DFT results

r2SCAN meta-GGA gives tetragonal TbScGe [I4/mmm] a K_0 of 76 GPa.